DFT results

When Ag6AlBi (Pmm2) is calculated with GGA-PBE, the electronic DOS in a window of about ±0.4 eV centered on the Fermi energy is 0.279 states/eV per atom. When the Th-Al-Zn compound Th4Al7Zn (P2/m) (well-separated dopants) is calculated with r2SCAN meta-GGA, the electronic DOS in a window of about ±0.4 eV centered on the Fermi energy is 0.773 states/eV per atom and the binding energy Eb of the defect pair (negative for attraction) is -0.001 eV. When the neutral Au self-interstitial in gold tin antimonide (AuSn2Sb2) (P-1) (30 atoms per supercell) is calculated with WC, the electronic DOS in a window of about ±0.4 eV centered on the Fermi energy is 0.406 states/eV per atom. When a substitutional P impurity at the S site (site 3 of 4) in niobium molybdenum sulfide (NbMo3S8) (Pmm2) (doped with 3.12% phosphorus) is calculated with r2SCAN meta-GGA (remark: doubtful), the electronic DOS in a window of about ±0.4 eV centered on the Fermi energy is 0.275 states/eV per atom. When a neutral vacancy on the Ti sublattice (next to 3 Hf and 9 Ti) in Hf-Ti compound HfTi2 (P-3m1) (24 atoms per supercell) is calculated with GGA-PBEsol (remark: doubtful: the average over energy may be far from the value at the Fermi level itself, and can even change the other way), the electronic DOS in a window of about ±0.4 eV centered on the Fermi energy is 1.183 states/eV per atom. We ran rSCAN on a substitutional In impurity at the Si site in Si4GeC3 (P-43m) (1 out of 16) and found that its electronic DOS in a window of about ±0.4 eV centered on the Fermi energy is 0.149 states/eV per atom. We ran revPBE on a neutral vacancy on the Cu sublattice in Al-Cu compound AlCu (P4/mmm) (32 atoms per supercell) and found that its electronic DOS in a window of about ±0.4 eV centered on the Fermi energy is 0.272 states/eV per atom. When a neutral Ta vacancy (next to 4 Mo, 8 Ta and 2 W) in Ta3WMo2 (Amm2) (24-atom cell) is calculated with GGA-PBEsol, the electronic DOS in a window of about ±0.4 eV centered on the Fermi energy is 0.758 states/eV per atom.